Computed values

RuNiAl<sub>2</sub>(110) (#123), 8.4 Å film | DFT (PBE) | surface energy 1.94 J/m2
WRu<sub>3</sub>O<sub>8</sub> (#47), neutral missing O atom (site 2 of 4), 24-atom cell | r2SCAN meta-GGA | mean outward shift of the defect site's first shell of neighbours 0.038 Å
Pb<sub>3</sub>STe<sub>2</sub>(100) (#139), 6.7 Å film | DFT (PBEsol) | mean distance to the nearest neighbour 2.976 Å | distance between the film's outermost nuclei 4.469 Å | shortest distance between two atoms 2.854 Å
HfPt<sub>3</sub>S<sub>3</sub>Se<sub>5</sub> (#6), atomically thin sheet, 1 layer | r2SCAN+D3(BJ) | calculated smallest direct gap 1.124 eV
antifluorite Mg<sub>2</sub>Ge(111), 11.0 Å film | PW91 (remark: doubtful: it includes the strain energy of another functional's geometry) | surface energy 0.57 J/m2
RuNiGe<sub>2</sub>(100) (#4), 4.8 Å film | DFT (PBE) | surface energy 1.33 J/m2
MgCoO2 (Pmn21), (100) surface, 9.8 Å film | rigid-ion Morse (force field) (remark: not the ground state) | surface energy 1.24 J/m2
HfZrO<sub>3</sub>S (#25), neutral missing S atom, 24-atom cell, from the pure elements | r2SCAN meta-GGA | defect formation energy 4.43 eV
CdZrO<sub>3</sub> (#155) | DFT (PBE) | calculated band gap 2.39 eV
Hf3ZrO8 (P-4m2), neutral O vacancy (site 2 of 4), 48-atom cell | DFT-LDA | mean outward shift of the defect site's first shell of neighbours -0.047 Å | largest shift of a host atom 0.085 Å
L12 YAl<sub>3</sub> (#221) | DFT (PBEsol) | density of states within about 0.4 eV of the Fermi level 0.330 states/eV per atom
Ge<sub>3</sub>Si(11-20) (#156), 7.9 Å film, hydrogen-capped | DFT (PBEsol) | ionization energy 4.69 eV
Sc<sub>2</sub>SeTe<sub>2</sub> (#166) | PBE+D3(BJ) | volume 25.9 Å³/atom
Hf<sub>2</sub>CoAuSn<sub>2</sub> (#160), neutral missing Hf atom (4-fold site), 24-atom cell, from the pure elements | DFT-LDA (remark: doubtful: it includes the strain energy of another functional's geometry) | defect formation energy 3.88 eV
NaLuS<sub>2</sub> (#166) | DFT (PBE) | calculated widest gap near the Fermi level 2.227 eV | calculated gap between filled and empty levels 2.227 eV
ZnTiO3 (Pna21) | rigid-ion Morse (force field) (remark: doubtful) | bulk modulus 167 GPa
tetradymite-type Sb<sub>2</sub>SeTe<sub>2</sub>, atomically thin sheet, 1 layer | PET-MAD-S 1.6+D3(BJ) (machine-learned potential) | cleavage energy 0.35 J/m2
NbAs2 (I4/mmm), neutral Nb vacancy, 27-atom cell | PBE+D3(BJ) | mean outward shift of the defect site's first shell of neighbours -0.003 Å | largest shift of a host atom 0.045 Å
HfWO<sub>5</sub> (#25), N substituting for O (site 3 of 6), 5% N | DFT (PBE) | calculated widest gap near the Fermi level 0.376 eV | calculated gap between filled and empty levels 0.000 eV
In<sub>2</sub>PAs(001) (#198), 7.4 Å film | DFT (PBE) (remark: doubtful: the cells may differ in a second way, such as a distortion that only some of them made, so their differences needn't come from the stated change) | surface energy 0.20 J/m2
open-framework Si (Si24) (Cmcm), neutral Si vacancy (site 2 of 3), 36-atom cell | DFT (PBE) (remark: doubtful) | net spin moment of the cell 0.333 μB | largest spin moment on one atom 0.132 μB
Zr<sub>3</sub>S<sub>2</sub>Se<sub>2</sub>Te<sub>2</sub> (#5) | rVV10 | volume 27.6 Å³/atom
BaPd2SbBi (Pmm2), (010) surface, 17.1 Å film | DFT (PBE) | surface energy 0.56 J/m2
Sr<sub>2</sub>MnO<sub>4</sub>(001) (#139), 18.8 Å film | MACE-MPA-0 (machine-learned potential) (remark: not the ground state) | surface energy 0.48 J/m2
Al3P2As (P3m1), (11-20) surface, 7.9 Å film | HSE06 hybrid DFT | electron affinity 4.08 eV
wurtzite ZnO(10-10) (#186), 14.2 Å film | LDA+U (remark: doubtful: it includes the strain energy of another functional's geometry) | surface energy 1.06 J/m2
SiGeO<sub>4</sub>(100) (#113), 4.4 Å film | HSE06@PBE | calculated smallest direct gap 5.633 eV
ScGaAlInO<sub>6</sub> (#146), Mg substituting for Sc, 1 in 4 | DFT-LDA | calculated widest gap near the Fermi level 3.377 eV | calculated gap between filled and empty levels 0.000 eV
zinc-blende SiGe (F-43m), (110) surface, 4.0 Å film, hydrogen-capped | HSE06@PBE | electron affinity 2.55 eV
D022 TiAl<sub>3</sub> | DFT (PBE) | density of states within about 0.2 eV of the Fermi level 0.436 states/eV per atom | mean Fermi velocity 4.610 10⁵ m/s
RuIr(11-20) (#166), 4.0 Å film | r2SCAN meta-GGA | density of states within about 0.2 eV of the Fermi level 1.162 states/eV per atom
hexagonal Na<sub>3</sub>Bi (#194), neutral missing Na atom (9-fold site), 24-atom cell | DFT (PBEsol) | mean outward shift of the defect site's first shell of neighbours -0.209 Å | largest shift of a host atom 0.340 Å